First-principles data

formula & symmetry & system & functional & remark & highest optical phonon frequency at Γ [cm⁻¹] \\
\hline
tetragonal KNaLiVTe4 & I-4, #82 & - & PBEsol & without LO-TO splitting & 310 \\
tetragonal IrNiCu & I4mm, #107 & P = 10 GPa & r²SCAN & without LO-TO splitting & 286 \\
tetragonal SrPd2SiSb & I4mm, #107 & - & HSE06 & without LO-TO splitting & 269 \\
monoclinic NiAuBi3 & P21/m, #11 & - & PET-OMat-S (machine-learned potential) & without LO-TO splitting & 197 \\
tetragonal Pd2Si & P4/nmm, #129 & - & PET-OMat-S (machine-learned potential) & without LO-TO splitting & 416 \\
tetragonal V3Se2 & I4/mmm, #139 & - & rVV10 & without LO-TO splitting & 348 \\
epsilon1-Cu3Ge & Pmmn & -1% uniaxial strain along [001] & r²SCAN & without LO-TO splitting & 240 \\
tetragonal LiCd2GaS4 & I-42m, #121 & - & HSE03 & without LO-TO splitting & 339 \\
cubic TaZrMo4 & F-43m, #216 & - & HSE06 & without LO-TO splitting & 354 \\
tetragonal ordered Mg0.5Zn0.25Cd0.25S & I-4, #82 & - & r²SCAN & without LO-TO splitting & 360 \\
CdSn4S2Se3 & R3m & - & PBEsol & without LO-TO splitting & 299 \\
monoclinic InCuSnS3 & P21/m, #11 & - & r²SCAN & without LO-TO splitting & 286 \\
monoclinic Sr6S5Se & C2/m, #12 & under biaxial strain of +1.5% in the (001) plane & MACE-MPA-0 (machine-learned potential) & without LO-TO splitting & 212 \\
rhombohedral ZnIn4P4Se & R3m, #160 & - & MACE-MPA-0 (machine-learned potential) & without LO-TO splitting & 335 \\
perovskite YRuO3 & - & - & MACE-MPA-0 (machine-learned potential) & without LO-TO splitting & 512 \\
orthorhombic InGa6P7 & Imm2, #44 & (001) in-plane biaxial strain of +2.4%, no out-of-plane cell relaxation & PBEsol & without LO-TO splitting & 359 \\
SnSi5 & I-4m2 & +2.4% uniaxial strain along [110] & PBEsol & without LO-TO splitting & 465 \\
La2FeCoO6 & R-3 & - & SevenNet-l3i5 (machine-learned potential) & without LO-TO splitting & 486 \\
tetragonal RbIF & I4/mmm, #139 & - & HSE06 & without LO-TO splitting & 254 \\
rhombohedral ordered SnSe0.75Te0.25 & R-3m, #166 & lattice parameters set to Pb4Se3Te values & PBEsol & without LO-TO splitting & 138 \\
W2GaC & P63/mmc & - & r²SCAN & without LO-TO splitting & 620 \\
CdZnSn2As4 & I-4 & at 4.5 GPa & r²SCAN & without LO-TO splitting & 254 \\
tetragonal SrPdSi3 & I4mm, #107 & - & r²SCAN & without LO-TO splitting & 343 \\
trigonal La2Au & P-3m1, #164 & lattice parameters set to La2Ir values & HSE06 & without LO-TO splitting & 98 \\